Zr3Fe3C (Fd-3m): theory against experiment

Lattice constant a: lab: 11.9 Å (eta (filled Ti2Ni type)) | calculated: PBE 11.91 Å